Calculated properties

According to CHGNet 0.3.0 (machine-learned potential), orthorhombic AlBN2 (#26) (biaxially strained by -1% in the (001) plane) has a cell volume per atom of 8.1 Å³ per atom.